| crystal | symmetry | system | theory | remark | lattice strain perpendicular to the (001) planes [%] |
|---|---|---|---|---|---|
| rutile SnO2 | P42/mnm | -1.5% biaxial strain in the (001) plane | DFT-PBEsol | - | 1.134 |
| Ga2AlN3 | #119 | (001) plane strained biaxially by +0.5% | DFT-PBEsol | - | -0.578 |
| CuAu-ordered GaAlN2 | P-4m2 | -0.5% biaxial strain in the (001) plane | DFT-PBEsol | doubtful | 0.555 |
| Ge2SiC | #115 | (001) plane strained biaxially by +1.5% | DFT-r2SCAN | - | -0.922 |